Simulation summary

[DFT-HSE06] 3C-SiC, H_{i}–C_{Si} center, 3C polytype, charge 0, spin 1/2, about C3v symmetry, nucleus: Si with 4 C at 1.88 to 1.90 Å, 2.63 Å from the atom with the most spin, mean of 3 alike (remark: the isotropic part lacks core polarization): ²⁹Si isotropic hyperfine coupling constant = -46.9 MHz, ²⁹Si anisotropic hyperfine parameter b (with A∥ = a + 2b) = -2.93 MHz